Computed values

## ZrTa2Mn9 [R-3m]
r2SCAN results
C11: 207 GPa
C12: 19.4 GPa
C13: 33.3 GPa
C33: 220 GPa
C44: 78.6 GPa
C14: 1.1 GPa

## Gd3CdAlS7 [P63]
r2SCAN results
energy above hull (E_hull): 46 meV/atom
E_coh per atom: 4.96 eV/atom
density ρ: 5.32 g cm⁻³

## Zr3TeBr7 [P3m1]
r2SCAN+rVV10 shifted to the HSE06 gap results
n(0): 2.45
ε_inf: 6.02
refractive index at 589 nm: 2.69
long-wavelength Δn: 0.295
birefringence at 589 nm: 0.110
lowest photon energy with direct absorption coefficient α_dir ≥ 1 μm⁻¹: 1.31 eV

## Rh4GeSi3 [Pm]
r2SCAN results
interband contribution to ε2 at 0.5 eV: 25
interband contribution to ε2 at 0.75 eV: 10
interband contribution to ε2 at 1 eV: 6.7
interband contribution to ε2 at 1.25 eV: 6.8
interband contribution to ε2 at 1.5 eV: 7.7
interband contribution to ε2 at 2 eV: 13

## K2AgRhCl6 [P-3m1]
r2SCAN+rVV10 results
average Bader volume of K: 21.8 Å3
average Bader volume of Ag: 20.2 Å3
average Bader volume of Rh: 13.0 Å3
average Bader volume of Cl: 28.7 Å3

## BaIrCuGa [R3m]
r2SCAN results
interband contribution to ε2 at 0.5 eV: 40
interband contribution to ε2 at 0.75 eV: 34
interband contribution to ε2 at 1 eV: 17
interband contribution to ε2 at 1.25 eV: 22
interband contribution to ε2 at 1.5 eV: 18
interband contribution to ε2 at 2 eV: 13

## LuVF6 [C2/m]
r2SCAN+U results
NV (300 K): 9.2e+20 per cm³
energy offset ΔE to the next same-spin valence band: 0.00 eV
E_VBM − E_VBM(opposite spin): 2.67 eV

## Y2MnGaC [P4/mmm]
r2SCAN results
mean atomic volume: 19.1 Å³ per atom